Computed values

Mo₂GaC MAX phase by DFT (r2SCAN) -> shear modulus μ 101 GPa, Young's modulus of elasticity 261 GPa
GdAgZnP2 (P3m1) by DFT (r2SCAN) -> shear modulus μ 40 GPa, Young's modulus of elasticity 103 GPa
Cd2AuInTe4 (I-42m) by r2SCAN+rVV10 -> shear modulus μ 14.5 GPa, Young's modulus of elasticity 39.4 GPa
cubic Cs₂NaAlF₆ (No. 225) by DFT (r2SCAN) -> shear modulus μ 18 GPa, Young's modulus of elasticity 48 GPa
tetragonal Li₂ZnO₂ (No. 115) by DFT (r2SCAN) -> shear modulus μ 68 GPa, Young's modulus of elasticity 169 GPa
tetragonal MnGe₂ (No. 140) by DFT (r2SCAN) -> shear modulus μ 65.7 GPa, Young's modulus of elasticity 158 GPa
epsilon-niobium(III) nitride by DFT (r2SCAN) -> shear modulus μ 221 GPa, Young's modulus of elasticity 543 GPa [expt.: NbN (hexagonal): Young's modulus = 480 GPa; NbN (phase not stated): shear modulus = 156 GPa (isotropic average)]
rhombohedral Ta₃VCoOs₃ (No. 166) by DFT (r2SCAN) -> shear modulus μ 108 GPa, Young's modulus of elasticity 287 GPa